[r2SCAN+rVV10] rhombohedral Pb2O3 in R-3, self-localized hole: trapping energy = 0.14 eV, level above valence band = 0.90 eV, distortion energy = 0.76 eV
[HSE06] orthorhombic Hg2MgTe3 in Cmc21, (100) surface, terminated by HgTe over MgTe, from the bulk band edges: ionization energy = 5.65 eV
[r2SCAN with HSE06 band edges] tetragonal BeAg2GeS4 in I-4, V_S defect: emission width at 300 K (electron capture at charge +2) = 0.46 eV
[r2SCAN with HSE06 band edges] double perovskite InBa2SbO6, Mg_In defect (remark: further charges may be stable): zero phonon line (electron capture at charge 0) = 1.89 eV, relaxation energy (electron capture at charge 0) = 0.91 eV, mean phonon energy (electron capture at charge 0) = 52 meV, lower bound on the Huang Rhys factor (electron capture at charge 0) = 17.4, classical barrier to nonradiative capture (electron capture at charge 0) = 0.26 eV, emission peak if radiative (electron capture at charge 0) = 0.97 eV
[HSE06] wurtzite AlN in P63mc, H_i-Sc_Al pair: transition level above valence band (+1/-1) = 3.21 eV, transition level below conduction band (+1/-1) = 2.39 eV
[r²SCAN] InGaZnO4 in P2/m, Al on Zn's site next to a vacancy of In, an ordered alloy (remark: Al_Zn–v_In can rearrange into a lower defect): lowest energy found relative to the nearest pair (charge -2, 4.85 Å apart) = 0.16 eV, lowest energy found relative to the nearest pair (charge -2, 4.86 Å apart) = 0.13 eV
[r2SCAN with HSE06 band edges] CdZnS2 in P-4m2, interstitial S, in the growth that favours it most: formation energy with Fermi level at valence band top (charge +2) = 1.29 eV, formation energy with Fermi level at valence band top (charge +1) = 0.99 eV, formation energy with Fermi level at valence band top (charge 0) = 1.50 eV, formation energy with Fermi level at valence band top (charge -1) = 4.31 eV, formation energy with Fermi level at valence band top (charge -2) = 7.11 eV
[r2SCAN+U] orthorhombic Co3B2O6 in Pnnm, B_Co–Co_B double antisite, charge: 0 (remark: ends as another defect, in which an exchanged atom lies far from the site that it was given): energy to exchange two nearby atoms = 3.52 eV
[r²SCAN] α-V3S, (100) surface, terminated by V over 2 V and, on the other side, terminated by 2 V over V2S2: mean surface energy = 2.36 J/m², mean tensile surface stress averaged over directions = 0.7 N/m
[r²SCAN] hexagonal PdNiSi in P-62m, (0001) surface, terminated by Ni3Si2 over Pd3Si: work function = 4.83 eV
[r²SCAN] orthorhombic GaYSr2S5 in Cmc21, (010) surface, terminated by S over S, from the bulk band edges: ionization energy = 6.79 eV
[r²SCAN] triclinic WSrON2 in P1: energy above hull = 0.0 meV/atom, cohesive energy = 6.04 eV/atom, density = 8.13 g/cm³, formation energy with spin-orbit coupling = -1.592 eV/atom
[r²SCAN] gamma′-Co4N, (111) surface, terminated by 4 Co over N: work function = 5.07 eV
[r²SCAN] hexagonal Mo2N in P63/mmc, (10-11) surface, terminated by N over Mo: work function = 4.45 eV; vs observed: Mo2N (phase not stated): work function = 5.33 eV
[HSE06] α-BeO, H_i-B_Be pair (remark: B_Be–H_i(-4) may not be converged): net spin moment (charge -4) = 0 μB
[r²SCAN] monoclinic RbZn4B3O9 in P2/c, V_B⁰ defect, 4g (0.19, 0.15, 0.95), boron-rich growth: unrelaxed formation energy = 10.86 eV, change of net moment = 1 μB
[r²SCAN] Co2P in Pnma, (100) surface, ending in Co over Co, P, P, Co, Co and Co: work function = 4.46 eV
[r2SCAN with HSE06 band edges] trigonal HgMgS2 in P3m1, Li_Mg defect: transition level above valence band (+3/-1) = 0.31 eV, transition level below conduction band (+3/-1) = 1.42 eV
[r2SCAN+rVV10 with HSE06 band edges] tetragonal SnAlCuSe4 in I-4, Sb_Sn defect, in the growth regime where the defect forms most readily: formation energy with Fermi level at valence band top (charge +1) = -0.01 eV, formation energy with Fermi level at valence band top (charge -1) = 1.75 eV
[r2SCAN+rVV10] trigonal IrMn2Te6 in P-31m: exfoliation energy = 24.8 meV/Å², exfoliation energy = 112 meV/atom, exfoliation energy without relaxing the layer = 33.1 meV/Å², layer states at Fermi level = 0.23 per eV per atom, layer work function = 4.95 eV
[HSE06] beta-Ga2O3 in C2/m, Li_Ga-In_Ga pair: net spin moment (charge -1) = 1 μB, net spin moment (charge -2) = 0 μB
[HSE06] monoclinic C5H6N3NaO7 in P21/m, (011) surface, terminated by a half-occupied layer of H over O, a half-occupied layer of H and Na, from the bulk band edges: electron affinity = 3.44 eV
[r2SCAN with HSE06 band edges] Pb2NbO2(SeO3)2Cl in P21, O vacancy, site 2a at 0.33 0.51 0.76 (remark: further charges may be stable): transition level above valence band (+2/0) = 2.15 eV, transition level below conduction band (+2/0) = 1.44 eV
[r²SCAN] Ba2Zn2B6O13 in P-1, (001) surface, ending in Zn over 2 O: theoretical gap at face = 4.44 eV
[HSE06] cubic GaP, S_P-N_P pair: metastable transition level above valence band (+1/0) = 1.97 eV, metastable transition level below conduction band (+1/0) = 0.27 eV
[DD-RSH-CAM] CsAgO in I4/mmm, Sm on Ag's site (remark: further charges may be stable; 4f levels left out): transition level above valence band (+2/+1) = 2.32 eV, transition level below conduction band (+2/+1) = 1.99 eV, transition level above valence band (+1/0) = 3.41 eV, transition level below conduction band (+1/0) = 0.90 eV
[r2SCAN with HSE06 band edges] monoclinic Zn3CaO4 in Cm, F_O defect, lattice site 2a (0.57 0 0.25), growth environment most favourable for its incorporation: formation energy with Fermi level at valence band top (charge +1) = -2.02 eV, formation energy with Fermi level at valence band top (charge 0) = 0.96 eV
[r²SCAN] rhombohedral AlLaO3 in R-3c, Si_Al-Si_Al pair: binding energy (positive if they attract) (Si_Al(+1) + Si_Al(+1) → Si_Al–Si_Al(+2)) = -0.22 eV
[HSE06] trigonal CaBa2Te3 in P-3m1, (10-11) surface, terminated by a half-occupied layer of Ca over Te, from the bulk band edges: electron affinity = 2.39 eV
[r²SCAN] weberite-type Ag2Te2O7, (101) surface, terminated by 2 O over O: work function = 6.71 eV
[r2SCAN+rVV10] monoclinic As2O3 in C2: layer thickness between outermost nuclei = 1.63 Å, layer spacing in the crystal = 4.40 Å, shortest contact between layers = 3.07 Å
[HSE06] YCo(CN)6 in P63/mmc, (11-20) surface, ending in 2 C over 2 N and YCoC2N2, from the bulk band edges: electron affinity = 1.49 eV